Ag-Zn-Ga compound Ag2Zn3Ga3 (R32)
functional: GGA-PBEsol
enthalpy of formation: 0.0 eV per atom

BaHfAs2O8 (C2/m)
functional: GGA-PBEsol
enthalpy of formation: -2.3 eV per atom

In-Pd-Ni-Sn compound InPd4NiSn2 (Amm2)
functional: r2SCAN meta-GGA
remark: doubtful: it includes the strain energy of another functional's geometry
enthalpy of formation: -0.4 eV per atom

Nb-Cr-Mo compound NbCr6Mo (P4/mmm)
functional: SevenNet-l3i5 (machine-learned potential)
enthalpy of formation: 0.0 eV per atom

Sb3AsS3 (R-3m)
functional: PET-OMat-S (machine-learned potential)
remark: doubtful: it includes the strain energy of another functional's geometry
enthalpy of formation: -0.1 eV per atom

Sc2CI2 (R-3m), started as C2/m
functional: rev-vdW-DF2
enthalpy of formation: -1.2 eV per atom

titanium tin telluride (TiSn2Te6) (R-3), R3 order with 33% unlike pairs
functional: rev-vdW-DF2
enthalpy of formation: -0.3 eV per atom

indium antimonide (In2Sb5) (R-3m)
functional: RPA@r²SCAN
remark: doubtful: it includes the strain energy of another functional's geometry
enthalpy of formation: 0.2 eV per atom